{"formula": "Ti6GaSb", "sg": "P-6m2", "xc": "GGA-PBE", "enthalpy of formation [eV/atom]": -0.33}
{"formula": "ScB3N4", "sg": "Imm2", "xc": "MACE-MPA-0 (machine-learned potential)", "remark": "doubtful: it includes the strain energy of another functional's geometry", "enthalpy of formation [eV/atom]": -0.55}
{"formula": "Sc2ZnO4", "sg": "R3m", "xc": "MACE-MPA-0 (machine-learned potential)", "enthalpy of formation [eV/atom]": -2.99}
{"formula": "Ru2AsSi", "sg": "Fm-3m, No. 225", "xc": "r²SCAN", "enthalpy of formation [eV/atom]": -0.19}